DFT results

compound	system	method	remark	result
acid–base equilibrium [Ni(NH2OH)(H2O)5]²⁺ ⇌ H⁺ + [Ni(NH2O)(H2O)5]⁺ in aqueous medium	ligand, in any protonation state: hydroxylamine	r²SCAN-D4/SMD//B3LYP-D4 with 12 explicit outer waters	the same calculation in ωB97M-V/SMD missed its lab check; the method's mean absolute error on like measurements is 2.6 log units	−log₁₀ Ka (T = 25 °C) 4.3
the aqueous equilibrium [Ni(C6H5O7)(H2O)3]⁻ ⇌ [Ni(C6H5O7)(OH)(H2O)2]²⁻ + H⁺	ligand, in any protonation state: citrate	r²SCAN-D4/SMD//B3LYP-D4 with 12 explicit outer waters	the same calculation in ωB97M-V/SMD missed its lab check; the method's mean absolute error on like measurements is 2.6 log units	−log₁₀ Ka (T = 25 °C) 9.1
acid ionization [Co(C4H4O6)(H2O)3](aq) ⇌ H⁺(aq) + [Co(C4H3O6)(H2O)3]⁻(aq)	ligand, in any protonation state: L-tartrate	r²SCAN-D4/SMD//B3LYP-D4 with 12 explicit outer waters	the same calculation in ωB97M-V/SMD missed its lab check; the method's mean absolute error on like measurements is 2.6 log units	−log₁₀ Ka (T = 25 °C) 5.8
formation of [VO2(O2)(OH)]²⁻(aq) and H⁺(aq) from [VO(O2)(OH)2]⁻(aq)	ligand, in any protonation state: peroxide	ωB97M-V/C-PCM//B3LYP-D4 with no outer waters and a literature proton hydration energy	the same calculation in ωB97M-V/SMD missed its lab check	−log₁₀ Ka (T = 25 °C) 15.5
H⁺ release from aqueous [Co(NO3)(H2O)5]⁺ to form dissolved [Co(NO3)(OH)(H2O)4]	ligand, in any protonation state: nitrate	r²SCAN-D4/SMD//B3LYP-D4 with no outer waters and a literature proton hydration energy	the same calculation in ωB97M-V/SMD missed its lab check; the method's mean absolute error on like measurements is 4.0 log units	−log₁₀ Ka (T = 25 °C) 9.9
the aqueous equilibrium [MoO(H2O)5]²⁺ ⇌ [Mo(OH)3(H2O)3]⁺ + H⁺	-	ωB97M-V/SMD//B3LYP-D4 with 12 explicit outer waters	this method missed its lab check; the method's mean absolute error on like measurements is 1.6 log units; a structure keeps a stray imaginary mode	−log₁₀ Ka (T = 25 °C) 3.1; ΔG°_rxn(25 °C) 17.9 kJ mol⁻¹
the aqueous equilibrium [WO(O2)(OH)2(H2O)2] ⇌ [WO2(O2)(OH)]⁻ + 2 H2O + H⁺	ligand, in any protonation state: peroxide	LC-ωPBE-D3(BJ)/SMD//B3LYP-D4 with no outer waters and a literature proton hydration energy	the same calculation in ωB97M-V/SMD missed its lab check; the method's mean absolute error on like measurements is 4.1 log units	−log₁₀ Ka (T = 25 °C) -1.0
formation of [TaOF2(OH)3]²⁻(aq) and H⁺(aq) from [TaF2(OH)4]⁻(aq)	-	r²SCAN-D4/SMD//B3LYP-D4 with no outer waters and a literature proton hydration energy	the same calculation in ωB97M-V/SMD missed its lab check; the method's mean absolute error on like measurements is 4.0 log units	−log₁₀ Ka (T = 25 °C) 11.7
acid ionization [TaF2(OH)3(H2O)](aq) ⇌ H⁺(aq) + [TaF2(OH)4]⁻(aq)	-	PBE0-D3(BJ)/SMD//B3LYP-D4 with no outer waters and a literature proton hydration energy	the same calculation in ωB97M-V/SMD missed its lab check; the method's mean absolute error on like measurements is 4.1 log units	−log₁₀ Ka (T = 25 °C) 4.6
acid ionization [Sb(C2H3O2)(OH)2(H2O)](aq) ⇌ H⁺(aq) + [Sb(C2H3O2)(OH)3]⁻(aq)	ligand, in any protonation state: acetate	PBE0-D3(BJ)/SMD//B3LYP-D4 with no outer waters and a literature proton hydration energy	the same calculation in ωB97M-V/SMD missed its lab check; the method's mean absolute error on like measurements is 4.1 log units	−log₁₀ Ka (T = 25 °C) 7.9
acid ionization [Co(C3H2O4)(H2O)4](aq) ⇌ H⁺(aq) + [Co(C3H2O4)(OH)(H2O)3]⁻(aq)	ligand, in any protonation state: malonate	ωB97M-V/C-PCM//B3LYP-D4 with no outer waters and a literature proton hydration energy	the same calculation in ωB97M-V/SMD missed its lab check	−log₁₀ Ka (T = 25 °C) 10.5
the aqueous equilibrium [Cu(C2O4)(H2O)]⁻ ⇌ [Cu(C2O4)(OH)]²⁻ + H⁺	ligand, in any protonation state: oxalate	ωB97M-V/SMD//B3LYP-D4 with 12 explicit outer waters	this method missed its lab check; the method's mean absolute error on like measurements is 1.6 log units	−log₁₀ Ka (T = 25 °C) 10.6; ΔG°_rxn(25 °C) 60.6 kJ mol⁻¹
the aqueous equilibrium [WOF4(H2O)] ⇌ [WOF4(OH)]⁻ + H⁺	-	ωB97M-V/SMD//B3LYP-D4 with 12 explicit outer waters plus a DLPNO-CCSD(T) correction found without them	the same calculation in ωB97M-V/SMD missed its lab check; the method's mean absolute error on like measurements is 1.9 log units	−log₁₀ Ka (T = 25 °C) -2.2
[Ga(H2O)6]³⁺(aq) ⇌ [Ga(OH)(H2O)5]²⁺(aq) + H⁺(aq)	-	r²SCAN-D4/SMD//B3LYP-D4 with 12 explicit outer waters	the same calculation in ωB97M-V/SMD missed its lab check; the method's mean absolute error on like measurements is 2.6 log units; a structure keeps a stray imaginary mode	−log₁₀ Ka (T = 25 °C) 0.0
acid ionization [MoO2Cl2(H2O)2](aq) ⇌ H⁺(aq) + [MoO2Cl2(OH)(H2O)]⁻(aq)	-	ωB97M-V/C-PCM//B3LYP-D4 with no outer waters and a literature proton hydration energy	the same calculation in ωB97M-V/SMD missed its lab check	−log₁₀ Ka (T = 25 °C) -2.8
the aqueous equilibrium [B(HO2)(OH)3]⁻ ⇌ [B(O2)(OH)3]²⁻ + H⁺	ligand, in any protonation state: peroxide	ωB97M-V/SMD//B3LYP-D4 with no outer waters and a literature proton hydration energy	this method missed its lab check; the method's mean absolute error on like measurements is 4.1 log units	−log₁₀ Ka (T = 25 °C) 22.6; ΔG°_rxn(25 °C) 129.0 kJ mol⁻¹
acid dissociation [Fe(C2H7O7P2)(OH)(H2O)4]⁺(aq) ⇌ [Fe(C2H6O7P2)(OH)(H2O)3](aq) + H2O + H⁺(aq)	ligand, in any protonation state: 1-hydroxyethane-1,1-diphosphonate	ωB97M-V/SMD//B3LYP-D4 with no outer waters and a literature proton hydration energy	this method missed its lab check; the method's mean absolute error on like measurements is 4.1 log units	−log₁₀ Ka (T = 25 °C) -4.8; ΔG°_rxn(25 °C) -27.2 kJ mol⁻¹
the aqueous equilibrium [WO(OH)4(H2O)]⁻ ⇌ [WO(OH)5]²⁻ + H⁺	-	PBE0-D3(BJ)/SMD//B3LYP-D4 with 12 explicit outer waters	the same calculation in ωB97M-V/SMD missed its lab check; the method's mean absolute error on like measurements is 2.2 log units	−log₁₀ Ka (T = 25 °C) 10.2
acid ionization [SnF2(H2O)](aq) ⇌ H⁺(aq) + [SnF2(OH)]⁻(aq)	-	DLPNO-CCSD(T)/CBS//B3LYP-D4 plus ωB97M-V/SMD solvation with no outer waters and a literature proton hydration energy	the same calculation in ωB97M-V/SMD missed its lab check; the method's mean absolute error on like measurements is 4.4 log units	−log₁₀ Ka (T = 25 °C) 5.9
the aqueous equilibrium C6H8O7 ⇌ C6H7O7⁻ + H⁺	ligand, in any protonation state: citrate	r²SCAN-D4/SMD//B3LYP-D4 with no outer waters and a literature proton hydration energy	the same calculation in ωB97M-V/SMD missed its lab check; the method's mean absolute error on like measurements is 3.4 log units	−log₁₀ Ka (T = 25 °C) 4.2
acid ionization [VOF3(H2O)2](aq) ⇌ H⁺(aq) + [VOF3(OH)(H2O)]⁻(aq)	-	r²SCAN-D4/SMD//B3LYP-D4 with no outer waters and a literature proton hydration energy	the same calculation in ωB97M-V/SMD missed its lab check; the method's mean absolute error on like measurements is 4.0 log units	−log₁₀ Ka (T = 25 °C) -0.1
equilibrium [WOF5]⁻(aq) + H2O ⇌ [WOF5(OH)]²⁻(aq) + H⁺(aq)	-	ωB97M-V/SMD//B3LYP-D4 with 12 explicit outer waters	this method missed its lab check; the method's mean absolute error on like measurements is 1.6 log units	−log₁₀ Ka (T = 25 °C) 7.1; ΔG°_rxn(25 °C) 40.6 kJ mol⁻¹
acid ionization [Zr(H3SiO4)(OH)3(H2O)2](aq) ⇌ H⁺(aq) + [Zr(H3SiO4)(OH)4(H2O)]⁻(aq)	ligand, in any protonation state: silicate	ωB97M-V/SMD//B3LYP-D4 with 12 explicit outer waters plus a DLPNO-CCSD(T) correction found without them	the same calculation in ωB97M-V/SMD missed its lab check; the method's mean absolute error on like measurements is 1.9 log units	−log₁₀ Ka (T = 25 °C) 11.2
aqueous-phase dissociation according to [BiF2(H2O)5]⁺ ⇄ H⁺ + [BiF2(OH)(H2O)2] + 2 H2O	-	r²SCAN-D4/SMD//B3LYP-D4 with no outer waters and a literature proton hydration energy	the same calculation in ωB97M-V/SMD missed its lab check; the method's mean absolute error on like measurements is 4.0 log units	−log₁₀ Ka (T = 25 °C) 0.7
acid–base equilibrium [Cu(C3H4N2)(H2O)4]²⁺ ⇌ H⁺ + [Cu(C3H4N2)(OH)(H2O)3]⁺ in aqueous medium	ligand, in any protonation state: imidazole	ωB97M-V/SMD//B3LYP-D4 with no outer waters and a literature proton hydration energy	this method missed its lab check; the method's mean absolute error on like measurements is 4.1 log units	−log₁₀ Ka (T = 25 °C) 4.2; ΔG°_rxn(25 °C) 24.1 kJ mol⁻¹
formation of [TeO2F4]²⁻(aq) and H⁺(aq) from [TeOF4(OH)]⁻(aq)	-	ωB97M-V/SMD//B3LYP-D4 with no outer waters and a literature proton hydration energy	this method missed its lab check; the method's mean absolute error on like measurements is 4.1 log units	−log₁₀ Ka (T = 25 °C) 6.1; ΔG°_rxn(25 °C) 34.8 kJ mol⁻¹
addition of H2O to aqueous [OsO4] with loss of H⁺ to form [OsO4(OH)]⁻	-	r²SCAN-D4/SMD//B3LYP-D4 with no outer waters and a literature proton hydration energy	the same calculation in ωB97M-V/SMD missed its lab check; the method's mean absolute error on like measurements is 4.0 log units	−log₁₀ Ka (T = 25 °C) 15.9
dissociation of [Zn(C3H4N2)(H2O)5]²⁺ into [Zn(C3H4N2)(OH)(H2O)3]⁺, H2O and H⁺ in water	ligand, in any protonation state: imidazole	ωB97M-V/SMD//B3LYP-D4 with no outer waters and a literature proton hydration energy	this method missed its lab check; the method's mean absolute error on like measurements is 4.1 log units	−log₁₀ Ka (T = 25 °C) 6.1; ΔG°_rxn(25 °C) 34.7 kJ mol⁻¹
the aqueous equilibrium CH2N4 ⇌ CHN4⁻ + H⁺	ligand, in any protonation state: tetrazolate	ωB97M-V/SMD//B3LYP-D4 with no outer waters and a literature proton hydration energy	this method missed its lab check; the method's mean absolute error on like measurements is 3.0 log units	−log₁₀ Ka (T = 25 °C) 5.9; ΔG°_rxn(25 °C) 33.7 kJ mol⁻¹
the aqueous equilibrium [PO(OH)3] ⇌ [PO2(OH)2]⁻ + H⁺	-	ωB97M-V/SMD//B3LYP-D4 with 12 explicit outer waters plus a DLPNO-CCSD(T) correction found without them	the same calculation in ωB97M-V/SMD missed its lab check; the method's mean absolute error on like measurements is 1.9 log units	−log₁₀ Ka (T = 25 °C) 0.7
acid dissociation NH3OH⁺ ⇌ NH2OH + H⁺ in water	ligand, in any protonation state: hydroxylamine	r²SCAN-D4/SMD//B3LYP-D4 with 12 explicit outer waters	the method's mean absolute error on like measurements is 2.0 log units	−log₁₀ Ka (T = 25 °C) 5.1
acid ionization [Ta(C3H2O4)(OH)3(H2O)](aq) ⇌ H⁺(aq) + [TaO(C3H2O4)(OH)2(H2O)]⁻(aq)	ligand, in any protonation state: malonate	PBE0-D3(BJ)/SMD//B3LYP-D4 with no outer waters and a literature proton hydration energy	the same calculation in ωB97M-V/SMD missed its lab check; the method's mean absolute error on like measurements is 4.1 log units	−log₁₀ Ka (T = 25 °C) 3.6